When Tl7InO12 [No. 148] is calculated with DFT-r2SCAN, the V/N is 14.7 Å3/atom.
We ran DFT-r2SCAN on Li2GeIrO6 [No. 146] and found that its V/N is 10.2 Å3/atom.
When MgHfCu4 [F-43m] is calculated with DFT-r2SCAN, the V/N is 14.1 Å3/atom.
When GeVO3 [R-3] is calculated with r2SCAN+U, the V/N is 10.1 Å3/atom.
We ran r2SCAN+U on FeSbO4 [I41md] and found that its V/N is 11.1 Å3/atom.
We ran DFT-r2SCAN on Ba2HfOS3 [No. 62] and found that its V/N is 29.2 Å3/atom.
When La2GdO4 [P-3m1] is calculated with DFT-r2SCAN, the V/N is 17.5 Å3/atom.
We ran DFT-r2SCAN on GdBiO3 [No. 9] and found that its V/N is 16.1 Å3/atom.
We ran DFT-r2SCAN on ZrWOs [No. 74] and found that its V/N is 17.6 Å3/atom.
When Sc2SnGe [C2/m] is calculated with DFT-r2SCAN, the V/N is 21.4 Å3/atom.
When NdNi2SbO6 [R3] is calculated with r2SCAN+U+rVV10, the V/N is 11.7 Å3/atom.
When FePdAl2 [No. 225] (without spin polarization) is calculated with r2SCAN+rVV10, the V/N is 12.7 Å3/atom.